Computed values

formula & space group & system & theory & result \\
\hline
Zn6Fe10S21 & P1 & - & r2SCAN & formation energy -0.6 eV/atom \\
BiPtRhIrO$_{6}$ & C2 & - & r2SCAN & density 9.37 g/cm³; energy above competing phases 299 meV/atom; cohesive energy 4.43 eV/atom \\
Ba$_{2}$RhO$_{5}$ & Pnma & - & r2SCAN & bulk modulus 87 GPa \\
ScVAsSe$_{2}$ & P2/m & - & r2SCAN+rVV10 & density 5.18 g/cm³; energy above competing phases 76 meV/atom; cohesive energy 4.79 eV/atom; states at Fermi level 0.24 per eV per atom \\
brezinaite (Cr$_{3}$S$_{4}$) & C2/m & double counting: fixed, bands: pbesol, kelvin: 600 & PBEsol+DMFT at 600 K with a fixed double counting & magnetic ions' share of the states at the poorer edge of the gap by DMFT, taken as 0 if there is no gap or a wide band sets it 0.00 %; mean lasting moment of the Cr atoms by DMFT 3.24 μB \\
HgCd$_{2}$BeTe$_{4}$ & I$\bar{4}$2m & - & r2SCAN+rVV10 & net magnetic moment 0.0 μB/atom \\
La$_{2}$NiMnO$_{6}$ & P$\bar{1}$ & - & r2SCAN+U & shear modulus 52 GPa; Young's modulus 138 GPa \\
ordered Ta$_{0.5}$Nb$_{0.5}$SiN$_{3}$ & Pmm2 & - & r2SCAN & net magnetic moment 0.0 μB/atom \\